Computed values

With r2SCAN meta-GGA, we obtain for Ba3ZnO (Pm-3m) a calculated band gap of 0.00 eV.
With PET-MAD-S 1.6 (machine-learned potential), we obtain for FrNaSe (#129) a volume of 34.6 Å³ per atom.
With GGA-PBEsol, we obtain for BaSr2Pb3SeS5 (#8) a formation energy of -1.34 eV per atom.
Calculations on NbPd2 (#71) with r2SCAN meta-GGA yield a formation energy of -0.45 eV per atom.